First-principles data

formula & method & remark & result \\
\hline
NiSb on β-Ga2O3(100) & r2SCAN with HSE06 band edges & this method failed its lab check & electron barrier height 0.96 eV; hole barrier height 3.23 eV \\
Pm-3m Pd3Sn(110) on Cc Cu2GeSe3(010) & r2SCAN+rVV10 with HSE06 band edges & this method failed a lab check: a barrier's change between two metals on one substrate & electron barrier height -0.03 eV; hole barrier height 0.51 eV \\
Si(111) on a K2PdCl6(111) substrate & r2SCAN+rVV10 & - & minimum atom–atom distance between film and substrate 2.13 Å \\
crystalline MoTiN2/a-HfO2 interface, with 7 O/nm² at the interface & r2SCAN with HSE06 band edges & a learned potential made the glass; doubtful & hole barrier height 2.59 eV \\
Ru on GaSb(001) & r2SCAN with HSE06 band edges & this method failed a lab check: a barrier's change between two contacts on one III–V crystal; this method failed a lab check: a barrier's change between two nitrides or other such compounds on Si or Ge & electron barrier height 0.41 eV; hole barrier height 0.12 eV \\
Os(0001) on ZrO2(−111) (baddeleyite structure) & r2SCAN+rVV10 & this method failed a lab check: a work of adhesion's change between two substrates & interfacial work of separation 1.55 J/m^2; work of adhesion Wad (at most 2γ_metal) 1.55 J/m^2; contact angle θ 125 deg \\
RbBr(100) with an InGaO3(10-12) overlayer & r2SCAN+rVV10 with HSE06 band edges & - & valence-band edge of InGaO3 above that of RbBr -1.47 eV; conduction-band edge of InGaO3 above that of RbBr -3.53 eV \\
a-Sc0.8Ti0.2O1.6/GaN heterojunction & dielectric-dependent PBE0 & a learned potential made the glass & theoretical gate dielectric bandgap 5.537 eV \\
ZrSi2 on GaAs(110) & r2SCAN with HSE06 band edges & this method failed a lab check: a barrier's change between two contacts on one III–V crystal; this method failed a lab check: a barrier's change between two nitrides or other such compounds on Si or Ge & electron barrier height 0.65 eV; hole barrier height 0.58 eV \\
V2B3(010) on an AlN(10-10) substrate & r2SCAN+rVV10 & - & minimum atom–atom distance between film and substrate 2.03 Å; potential step due to the interface dipole 0.11 eV \\
Pd(111) on a Ba2ZnSb2(010) substrate & r2SCAN+rVV10 & - & minimum atom–atom distance between film and substrate 2.63 Å; potential step due to the interface dipole 2.62 eV \\
trigonal SiO2(01-11) with a trigonal GeO2(10-11) overlayer & r2SCAN+rVV10 with HSE06 band edges & - & valence-band edge of GeO2 above that of SiO2 -0.12 eV; conduction-band edge of GeO2 above that of SiO2 -2.55 eV \\